## Li4MgHg2Ge [No. 160], (11-20) slab, 9.1 Å film
DFT (PBEsol) results
surface energy σ: 0.7 J m-2

## MnNiZn2 [P4/mmm], (110) surface, 7.4 Å film
DFT (PBE) results
remark: doubtful: it includes the strain energy of another functional's geometry
surface energy σ: 1.5 J m-2

## WMoSi4 [No. 65], (010) slab, 7.9 Å film
DFT (PBE) results
surface energy σ: 2.3 J m-2

## BaSn [Cmcm], (100) surface, 10.7 Å film
DFT (PBE) results
surface energy σ: 0.7 J m-2

## Pd2PtCo3O6 [C2/m], (100) surface, 19.0 Å film
DFT (r2SCAN) results
remark: doubtful: it includes the strain energy of another functional's geometry
surface energy σ: 2.7 J m-2

## orthorhombic NiGe, (001) slab, 5.7 Å film
DFT (PBEsol) results
surface energy σ: 1.6 J m-2

## alpha-quartz SiO2, (0001) slab, 5.5 Å film
DFT (PBE) results
surface energy σ: 2.2 J m-2
experiment: SiO2 (quartz, P3121): mean surface energy = 0.78 J/m² (powder)

## NaBi [P4/mmm], (110) surface, 14.4 Å film
r2SCAN+D4 results
remark: doubtful: it includes the strain energy of another functional's geometry
surface energy σ: 0.3 J m-2